Simulation summary

1. magnesite (magnesium carbonate): B3LYP calculated VBM–CBM gap 7.41 eV